First-principles data

Crystal, Space group, Method, ε_1 at 633 nm, Imaginary dielectric function ε_2(633 nm)
hexagonal LaIr3AuB, P6/mmm, r2SCAN, -4.0, 15
orthorhombic Ca2RhGe, Amm2, r2SCAN, -6.9, 18
orthorhombic CaGa, Cmcm, r2SCAN, -5.7, 16
BaRhIn4, Cmcm, r2SCAN, -11, 16
tetragonal Mg2Pt9In, P4/mmm, r2SCAN, 1.3, 32
orthorhombic Pt8Au, Immm, r2SCAN, -22, 20
tetragonal BaCuAgAs2, I-4m2, r2SCAN, 3.8, 13
tetragonal NiZnAl4, I41/amd, r2SCAN, 3.9, 6.6
rhombohedral Cu6Au, R-3m, r2SCAN, -12, 7.6
KPt2Pb2, C2/m, r2SCAN, -4.6, 16
YHf2N3, P-3m1, r2SCAN, -9.2, 1.3
hexagonal MnSb, -, r2SCAN, -4.6, 13
tetragonal TlAgHgF6, P42nm, r2SCAN, 3.3, 0.87
hexagonal LaPd2Ag3, P6/mmm, r2SCAN, -3.5, 10
tetragonal ZrAl2Si, I-4m2, r2SCAN, 17, 27
CaYGaGe, Amm2, r2SCAN, 4.1, 15
hexagonal Hf2CBi, P63/mmc, r2SCAN, -3.6, 16
orthorhombic InGa7Sn2, Cmmm, r2SCAN, -36, 26
tetragonal Ca2Au3Zn4In, P-4m2, r2SCAN, -18, 14
tetragonal Pd6GaGe, I-42m, r2SCAN, -4.6, 25
orthorhombic HfCuZn2, Cmcm, r2SCAN, -0.98, 20
orthorhombic BaTiTe3, C2221, r2SCAN+rVV10, 7.3, 9.0
monoclinic La3Ir2Ge4, C2/m, r2SCAN, 3.8, 12
tetragonal Nb2PtAl, P4/mmm, r2SCAN, -5.6, 21